First-principles data

formula & symmetry & system & theory & result & expt. \\
\hline
C$_{3}$Se$_{2}$ & Cmce, #64 & - & TASK & hole mass (harmonic mean over directions) 0.756 m_e & - \\
BiScO$_{4}$ & Cmmm, #65 & pressure: 6 GPa & HSE06 & longest distance from O to its first shell of neighbours 2.102 Å; change in volume -3.250 % & - \\
IrCoGe$_{2}$ & P2$_{1}$, #4 & uniaxially strained by +1.6% along [001] & r2SCAN & lattice constant a 4.756 Å; lattice constant b 4.749 Å; lattice constant c 4.895 Å; density 11.91 g/cm³; mean distance to the nearest neighbour 2.349 Å; shortest distance from Co to its first shell of neighbours 2.312 Å & - \\
silicon phosphide & P6$_{3}$mc, #186 & - & r2SCAN+D3(BJ) & density 2.775 g/cm³; mean distance to the nearest neighbour 2.321 Å; lattice constant a 4.038 Å; lattice constant c 5.004 Å; shortest distance from Si to another atom 2.321 Å & SiP (Cmc21): density 2.4 g/cm³ (powder) \\
SnNaScS$_{4}$ & Imma, #74 & - & r2SCAN & volume 23.4 Å³/atom & - \\
In$_{3}$Ir$_{4}$Fe & P4/mmm, #123 & biaxial ε$_{∥}$ = +2.4%, (001) plane & LDA & net moment 0.53 μB/atom & - \\
BaGeSi & P2$_{1}$3, #198 & - & r2SCAN & energy of formation -0.50 eV/atom & - \\
Pd7Pb & Fm-3m & - & LDA & volume 15.0 Å³/atom & - \\